Calculated properties

LDA predicts that Ir1 Mn8 (space group No. 139) (in the unit cell of IrNi8) has a near-Fermi-level density of states (DOS, window half-width ≈ 0.2 eV) of 1.505 states/eV per atom.

PBEsol gives bcc W (-2.25% strain along the [111] axis, no transverse cell relaxation) a near-Fermi-level density of states (DOS, window half-width ≈ 0.2 eV) of 0.457 states/eV per atom, an average Fermi velocity of 8.253 10⁵ m/s and a uniaxial tensile stress (negative in compression) of -13.38 GPa.

r²SCAN-L predicts that Hf2TaW6 (space group C2/m) has a near-Fermi-level density of states (DOS, window half-width ≈ 0.2 eV) of 0.765 states/eV per atom.

HSE06 predicts that Ti3Mo4 (space group I4/mmm) (+0.8% biaxial strain in the (001) plane) has a near-Fermi-level density of states (DOS, window half-width ≈ 0.2 eV) of 0.734 states/eV per atom, an energy difference ΔE with respect to the unstrained lattice of 2.144 meV per atom and a mean in-plane stress σ∥ (positive = tensile) of 2.709 GPa.

r²SCAN+SOC predicts that H4 Sr1 Ti1 (space group No. 166) (pressure: 2 GPa) has a near-Fermi-level density of states (DOS, window half-width ≈ 0.2 eV) of 0.322 states/eV per atom.

SCAN predicts that Cr1 Mn1 Nb2 (space group No. 225) has a near-Fermi-level density of states (DOS, window half-width ≈ 0.2 eV) of 0.821 states/eV per atom and an average Fermi velocity of 4.142 10⁵ m/s.

r2SCAN gives Ag1 Fe1 Ga2 Ir4 (space group No. 123) a near-Fermi-level density of states (DOS, window half-width ≈ 0.2 eV) of 0.441 states/eV per atom, a DOS spin polarization near EF of -11.55 % and a largest atomic spin magnetic moment of 3.347 μ_B.

r2SCAN predicts that Cr1 N5 Zr4 (space group No. 166) has a near-Fermi-level density of states (DOS, window half-width ≈ 0.2 eV) of 0.299 states/eV per atom, a DOS spin polarization near EF of -11.83 % and a largest atomic spin magnetic moment of 2.576 μ_B.

r2SCAN predicts that Nb5 Ni1 Pt1 Ti1 (space group No. 25) (+0.75% biaxial strain parallel to (100)) has a near-Fermi-level density of states (DOS, window half-width ≈ 0.2 eV) of 0.774 states/eV per atom, an energy difference ΔE with respect to the unstrained lattice of 2.334 meV per atom and a mean in-plane stress σ∥ (positive = tensile) of 3.000 GPa.

TM gives S1 Se1 Zn2 (space group No. 141) a near-Fermi-level density of states (DOS, window half-width ≈ 0.2 eV) of 0.249 states/eV per atom.

r²SCAN-L gives S4 Se2 Ta1 W2 (space group No. 156) a near-Fermi-level density of states (DOS, window half-width ≈ 0.2 eV) of 0.292 states/eV per atom.

HSE06 gives Ag2 Ca1 Li2 P2 (space group No. 166) (under biaxial strain of -2.4% in the (10-10) plane, other dimensions fixed) a near-Fermi-level density of states (DOS, window half-width ≈ 0.2 eV) of 0.044 states/eV per atom.

LAK gives Ga4 Ru2 Ta1 Ti1 (space group No. 99) (in the unit cell of TiTaRu2Al4) a near-Fermi-level density of states (DOS, window half-width ≈ 0.2 eV) of 0.601 states/eV per atom.

rMS-RPBEl gives LaZnGa (space group Imm2) a near-Fermi-level density of states (DOS, window half-width ≈ 0.2 eV) of 0.543 states/eV per atom.

LDA predicts that Al5 As2 Sb3 (space group No. 166) has a near-Fermi-level density of states (DOS, window half-width ≈ 0.2 eV) of 0.390 states/eV per atom.

PBEsol gives Au2 Pd1 Y4 Zn1 (space group No. 166) ([11-20] axis strained uniaxially by +1%) a near-Fermi-level density of states (DOS, window half-width ≈ 0.2 eV) of 0.607 states/eV per atom, an energy difference ΔE with respect to the unstrained lattice of 0.600 meV per atom and a uniaxial tensile stress (negative in compression) of 0.887 GPa.

MS-B86bl gives Ta3Ag (space group Pm-3n) a near-Fermi-level density of states (DOS, window half-width ≈ 0.2 eV) of 1.476 states/eV per atom.

WC gives N2 Ta1 Zr1 (space group No. 51) a near-Fermi-level density of states (DOS, window half-width ≈ 0.2 eV) of 0.406 states/eV per atom.

N12 gives Al2 Hf5 N3 (space group No. 166) a near-Fermi-level density of states (DOS, window half-width ≈ 0.2 eV) of 0.336 states/eV per atom.

PBEsol predicts that Ni1 Pd1 Pt2 Si4 (space group No. 6) has a near-Fermi-level density of states (DOS, window half-width ≈ 0.2 eV) of 0.282 states/eV per atom.

HSE06 predicts that Sn4Co2PdNi (space group Amm2) has a near-Fermi-level density of states (DOS, window half-width ≈ 0.2 eV) of 0.394 states/eV per atom.

r2SCAN gives In5 P2 Sb3 (space group No. 71) (sheared by +3.38% between the [100] and [001] axes) a near-Fermi-level density of states (DOS, window half-width ≈ 0.2 eV) of 0.500 states/eV per atom, an energy difference ΔE with respect to the unstrained lattice of 2.657 meV per atom and a shearing stress (τ) of 1.029 GPa.

HSE06 gives Ca3 La1 Se4 (space group No. 65) a near-Fermi-level density of states (DOS, window half-width ≈ 0.2 eV) of 0.225 states/eV per atom.

vdW-DF3-opt2 gives TaGeSb (space group P4/nmm) a near-Fermi-level density of states (DOS, window half-width ≈ 0.2 eV) of 0.313 states/eV per atom.